Q: What does r2SCAN meta-GGA give for a (010)-oriented surface of orthorhombic Pb5S3Se2 in Immm, no. 71 (film 9.2 angstroms in thickness)?
A: The electron affinity is 3.43 eV.

Q: What does HSE06 hybrid DFT give for a sheet of BiSbSe3 in R3m (1 layer) (remark: doubtful)?
A: The electron affinity is 4.78 eV.

Q: What does DFT (PBEsol) give for a (11-20)-oriented surface of trigonal HgCdTe2 in P3m1, no. 156 (film 9.2 angstroms in thickness)?
A: The electron affinity is 4.04 eV.

Q: What does DFT (PBEsol) give for a (11-20)-oriented surface of CuPt-type AlInP2 (film 4.0 angstroms in thickness)?
A: The electron affinity is 3.78 eV.

Q: What does r2SCAN meta-GGA give for a (110)-oriented surface of tetragonal ZnMgO2 in P4/mmm, no. 123 (film 8.6 angstroms in thickness)?
A: The electron affinity is 3.01 eV.

Q: What does PBE+D3(BJ) give for a (001)-oriented surface of rock-salt LiCl (film 10.1 angstroms in thickness)?
A: The electron affinity is 0.49 eV.

Task: estimate the DFT (PBE) result for a (001)-oriented surface of tetragonal Na4OBr2 in I4/mmm, no. 139 (film 21.8 angstroms in thickness) (remark: doubtful: the cell may not be fully relaxed).
Answer: electron affinity 2.02 eV

Task: estimate the revPBE+D3(BJ) result for a (010)-oriented surface of monoclinic Ga5AlP6 in Cm, no. 8 (film 5.8 angstroms in thickness).
Answer: electron affinity 4.90 eV